Sc3C2 in C2/m, #12 by DFT (r2SCAN) => ρ_calc 3.34 g/cm3, formation energy ΔE_cp relative to the most competing phases 45 meV atom⁻¹, cohesive energy E_c 6.04 eV per atom, N(E_F) 0.19 per eV per atom
lutetium trifluoride in P-3c1, #165 by DFT (r2SCAN) => ρ_calc 8.79 g/cm3, formation energy ΔE_cp relative to the most competing phases 46 meV atom⁻¹, cohesive energy E_c 6.09 eV per atom [experimental value: LuF3 (Pnma): density 8.29 g/cm³ (293 K)]